{"compound": "LaIr2Ge2", "space_group": "No. 139", "method": "r²SCAN", "Ge quadrupolar coupling magnitude [MHz]": 25.7, "frequency of the uppermost Ge NQR line [MHz]": 4.29}
{"compound": "Ag5Br2Cl5", "space_group": "No. 2", "method": "HSE", "calculated band gap [eV]": 0.0}
{"compound": "LaPdTl", "space_group": "P-62m", "method": "r²SCAN", "plasma energy [eV]": 3.24, "rms electron group velocity at EF [×10⁵ m/s]": 3.62, "ρλ [×10⁻¹⁶ Ω m²]": 19.2, "minimum plasma frequency [eV]": 2.81, "largest principal value of ωp [eV]": 3.96, "electrical resistivity times electron mean free path (ρ·λ) for transport along the best axis [×10⁻¹⁶ Ω m²]": 12.3}
{"compound": "Ag3UBr2F6", "space_group": "No. 12", "method": "r2SCAN+U", "enthalpy of formation [eV atom⁻¹]": -2.2}
{"compound": "Ca2In17", "space_group": "No. 166", "method": "r²SCAN", "Vzz(Ca) [×10²¹ V/m²]": 0.06, "asymmetry parameter of the electric field gradient at Ca": 0.00, "Ca quadrupolar coupling magnitude [MHz]": 0.055, "frequency of the uppermost Ca NQR line [MHz]": 0.012}
{"compound": "VP3", "space_group": "No. 44", "method": "r²SCAN", "Vzz(V) [×10²¹ V/m²]": -2.06, "asymmetry parameter of the electric field gradient at V": 0.98, "V quadrupolar coupling magnitude [MHz]": 2.59, "frequency of the uppermost V NQR line [MHz]": 0.498}
{"compound": "NaLiMnSe2", "space_group": "No. 156", "method": "r²SCAN", "number of electrons in occupied 3d states per Mn atom": 5.4, "occupied Mn 3d band centre relative to the VBM [eV]": -2.50, "number of electrons in occupied 4p states per Se atom": 5.2, "occupied Se 4p band centre relative to the VBM [eV]": -1.91}
{"compound": "C14H12Cl2N2", "space_group": "No. 14", "method": "r2SCAN+rVV10", "atomic volume [Å³/atom]": 10}
{"compound": "Ti6GaC4", "space_group": "No. 63", "method": "r²SCAN", "Bader partial charge averaged over Ti sites [e]": 1.55, "Bader partial charge averaged over Ga sites [e]": -1.51, "Bader partial charge averaged over C sites [e]": -1.95}
{"compound": "C3H11N6O3PS2", "space_group": "No. 2", "method": "r2SCAN+rVV10 shifted to the HSE06 gap", "refractive index n at 51° from [100] (λ = 589 nm)": 1.71, "refractive index n at 42° from [100] (λ = 589 nm)": 1.80, "refractive index for 589 nm light polarised at an angle of 33° to the b-axis": 1.87}
{"compound": "Sr4Nb2O9", "space_group": "No. 1", "method": "r²SCAN", "number of electrons in occupied 4d states per Nb atom": 2.6, "occupied Nb 4d band centre relative to the VBM [eV]": -3.95, "number of electrons in occupied 2p states per O atom": 5.1, "occupied O 2p band centre relative to the VBM [eV]": -2.41}
{"compound": "SrSF", "space_group": "No. 12", "method": "r²SCAN", "K/μ": 1.79, "longitudinal sound velocity [km/s]": 4.78, "transverse wave speed cT [km/s]": 2.70, "average sound speed v_avg [km/s]": 3.01, "Debye characteristic temperature [K]": 332, "minimum phonon thermal conductivity [W/(m K)]": 0.78}
{"compound": "Li2ZrF6", "space_group": "No. 15", "method": "r²SCAN", "C44 [GPa]": 55.3, "C55 [GPa]": 49.0, "C66 [GPa]": 40.3, "C15 [GPa]": -19.7, "C25 [GPa]": 2.4, "C35 [GPa]": -21.2}
{"compound": "C4H4O4", "space_group": "Pc", "method": "r2SCAN+rVV10", "modulus of rigidity [GPa]": 8.8, "elastic modulus (E) [GPa]": 22.8, "Poisson's ratio (μ)": 0.30, "mass density [g/cc]": 1.80, "bulk modulus [GPa]": 16.0, "universal anisotropic index": 15}
{"compound": "Mg3Si2", "space_group": "C2/c", "method": "r²SCAN", "minimum Si–Si interatomic distance [Å]": 2.46, "shortest Mg–Si bond length [Å]": 2.66}
{"compound": "TaNbO2N2", "space_group": "No. 12", "method": "r2SCAN shifted to the HSE06 gap", "n(0)": 2.58, "high-frequency dielectric constant": 6.63, "real part of the complex refractive index at 589 nm": 2.74, "double refraction at long wavelengths": 0.251, "birefringence value (Δn) at λ = 589 nm": 0.326, "reciprocal dispersive power": 12}
{"compound": "PtSnO4", "space_group": "No. 109", "method": "r²SCAN", "splitting of the top two valence bands [eV]": 0.08}
{"compound": "PtCuIn", "space_group": "No. 129", "method": "r²SCAN", "average Bader volume of Pt [Å3]": 21.8, "average Bader volume of Cu [Å3]": 11.9, "average Bader volume of In [Å3]": 16.5}
{"compound": "C12H24CdN10O10", "space_group": "No. 2", "method": "r2SCAN+rVV10", "C24 [GPa]": -4.1, "C25 [GPa]": 2.0, "C26 [GPa]": -12.1, "C34 [GPa]": -12.8, "C35 [GPa]": 5.3, "C36 [GPa]": -7.5}
{"compound": "Hg3(PO4)Cl", "space_group": "P213", "method": "r2SCAN shifted to the HSE06 gap", "photon energy at which the direct absorption coefficient reaches 10 μm⁻¹ [eV]": 3.76, "α at 589 nm (direct transitions only) [per μm]": 0.00, "ideal solar cell efficiency for a 0.5 μm thick absorber with direct absorption only [%]": 0.5}
{"compound": "Ba5Al4Bi5", "space_group": "No. 104", "method": "r2SCAN+rVV10", "worst-axis resistivity scaling figure of merit ρ0 × λ [×10⁻¹⁶ Ω m²]": 76.3}
{"compound": "SrPdAu", "space_group": "C2/m", "method": "r²SCAN", "imaginary part of the dielectric constant due to interband transitions at 3 eV": 9.9, "imaginary part of the dielectric constant due to interband transitions at 5 eV": 4.4}
{"compound": "Pt8AuB5", "space_group": "No. 12", "method": "r²SCAN", "imaginary part of the dielectric constant due to interband transitions at 3 eV": 16, "imaginary part of the dielectric constant due to interband transitions at 5 eV": 11}
{"compound": "NbVNiPt", "space_group": "No. 47", "method": "r²SCAN", "worst-axis resistivity scaling figure of merit ρ0 × λ [×10⁻¹⁶ Ω m²]": 8.71}